Calculations on tetragonal Mg5Zr3 [P4/mmm] with r2SCAN yield a modulus of rigidity (G) of 34.0 GPa, a modulus of elasticity of 84.8 GPa, a transverse contraction ratio of 0.25, a theoretical density of 3.62 g cm⁻³, a bulk modulus −V(∂P/∂V) of 55.3 GPa and a universal elastic anisotropy (A_U) of 1.7.
Calculations on monoclinic Sr3La3Zn2RuO12 [Cm] with r2SCAN shifted to the HSE06 gap yield a refractive index extrapolated to infinite wavelength of 2.14, an electronic contribution to the dielectric constant of 4.60, an optical constant n at 589 nm of 2.26, a long-wavelength refractive-index anisotropy of 0.034, an optical anisotropy Δn (589 nm) of 0.069 and an absorption threshold for vertical transitions at α = 1 μm⁻¹ of 2.33 eV.
Calculations on monoclinic Ti6Ir5Ga [C2/m] with r2SCAN yield a density of states at the Fermi energy including spin-orbit interaction of 0.26 per eV per atom.
With r2SCAN, we obtain for monoclinic Ca2CmNbO6 [Pc] a formation energy from the elements of -3.31 eV atom⁻¹.